Computed values

Calculations on a (105)-oriented surface of Pt$_{2}$Fe$_{3}$ (I4/mmm, no. 139) with r2SCAN yield a surface energy σ of 1.9 J m-2. With r2SCAN+rVV10, we obtain for a (100)-oriented surface of Sc$_{4}$C$_{3}$ (I$\bar{4}$3d, no. 220) (remark: may be polar) a surface energy σ of 2.4 J m-2.